Computed values

CuGaSnSe4 [I-4], holes by HSE06 with spin–orbit coupling => thermoelectric power at 600 K and a carrier density of 1e+18 cm⁻³ 636 μV K⁻¹, thermoelectric power at 600 K and a carrier density of 1e+19 cm⁻³ 438 μV K⁻¹, thermoelectric power at 600 K and a carrier density of 1e+20 cm⁻³ 252 μV K⁻¹, thermoelectric power at 600 K and a carrier density of 1e+21 cm⁻³ 109 μV K⁻¹